When the gas-phase reaction Nb(NtBu)F3 → Nb(NtBu)F2 + F is calculated with PBE0-D3(BJ), the Nb-F bond distance to the departing ligand in the reactant complex is 1.874 Å, the Wiberg-Mayer bond order to the leaving group (total) is 0.76, the compliance-based force constant of the bond that breaks is 411 N/m, the net Bader charge on the leaving group in the reactant is -0.68 e and the bond snapping energy (electronic, unrelaxed fragments) is 616 kJ/mol.
When the gas-phase reaction NbF → Nb + F is calculated with PBE0-D3(BJ), the Nb-F bond distance to the departing ligand in the reactant complex is 1.873 Å, the Wiberg-Mayer bond order to the leaving group (total) is 0.91, the compliance-based force constant of the bond that breaks is 397 N/m, the net Bader charge on the leaving group in the reactant is -0.70 e and the bond snapping energy (electronic, unrelaxed fragments) is 553 kJ/mol.